Simulation summary

Calculations on the reaction Ge-Ge + CH3OH → Ge-OCH3 + H-Ge of one molecule with one Ge-Ge bond in amorphous GeSe (at one 2.72 Å bond picked as typical, with the attacked Ge bonded to 2 Se and 1 Ge, and the leaving Ge to 2 Se and 2 Ge at angles of 114°, 115° and 127° to the bond, in the product) with r2SCAN+rVV10 (remark: a learned potential made the glass) yield a Ge(attacked)–Ge(leaving) distance of 3.46 angstrom, a distance between the attacked Ge and the O of the molecule of 1.83 angstrom, a separation between the incoming molecule's O and the transferred H of 2.54 angstrom and a distance between the leaving-group germanium and the transferring hydrogen of 1.55 angstrom.